Compound, Space group, System, Theory, Remark, Seebeck coefficient α for a doping density of 1e+18/cm³ at 900 K [uV/K], Seebeck coefficient α for a doping density of 1e+19/cm³ at 900 K [uV/K], Seebeck coefficient α for a doping density of 1e+20/cm³ at 900 K [uV/K], Seebeck coefficient α for a doping density of 1e+21/cm³ at 900 K [uV/K]
orthorhombic Ba1 F4 Ge1 O1, Pbcm, p-type transport, HSE06 + spin-orbit coupling, -, 764, 566, 366, 160
LiAsF6·3H2O, P63mc, holes, HSE06 + spin-orbit coupling, -, 793, 595, 397, 202
monoclinic sodium hexathiohypodiphosphate (Na4P2S6), C2/m, p-type transport, r2SCAN + spin-orbit coupling, -, 747, 548, 351, 158
orthorhombic Ba1 In4 Ir1, Pmma, p-type transport, r2SCAN + spin-orbit coupling, "The undoped crystal's own electrons and holes change the coefficient by 10 μV/K or more up to 10²⁰ per cm³ at 300 K, up to 10²¹ at 600 K and up to 10²¹ at 900 K, and the second set's often at heavier doping and lower temperature too. Those values hang on the overlap, and on giving electrons and holes the same relaxation time. HSE06 gives these bands no gap", 16, 16, 16, 12